Within PET-OMat-S (machine-learned potential), Zn3P2 [Pn-3m] is found to have a heat of formation of 0.0 eV per atom. In the lab, Zn3P2 (P42/nmc) shows a formation enthalpy of -165.3 kJ/mol (298 K).

Within r2SCAN meta-GGA, ordered Ge0.75Sn0.25 [Cmmm] is found to have a heat of formation of 0.3 eV per atom.

Cr3Fe2NaO8 [R-3m] was studied in PBE+U, where its heat of formation equals -2.1 eV per atom.

Within DFT (PBEsol), HgMgS3Zn [P3m1] is found to have a heat of formation of -0.8 eV per atom.

Within DFT (PBE), Ba2SiVS6 [P-3m1] is found to have a heat of formation of -1.4 eV per atom.

AsBInP [R3m] was studied in PET-MAD-S 1.6 (machine-learned potential), where its heat of formation equals 0.0 eV per atom.

Within DFT-LDA, Co3Fe2Ni3 [P4mm] (remark: doubtful: it includes the strain energy of another functional's geometry) is found to have a heat of formation of 0.0 eV per atom.

Within rev-vdW-DF2, ReSe2Te2W [P-6m2] is found to have a heat of formation of -0.1 eV per atom.

Within MACE-MPA-0 (machine-learned potential), Ag3AuSn4 [C2/m] is found to have a heat of formation of 0.0 eV per atom.

Within DFT (PBEsol), AlIrTh [P-62m] is found to have a heat of formation of -0.9 eV per atom.

Within PBE+D3(BJ), ordered ZrSe0.5Te1.5 [P-3m1] (P-3m1-ordered, unlike-pair fraction 5%) is found to have a heat of formation of -0.9 eV per atom.

Within rSCAN, Al6As5P [Pm] (remark: doubtful: it includes the strain energy of another functional's geometry) is found to have a heat of formation of -0.7 eV per atom.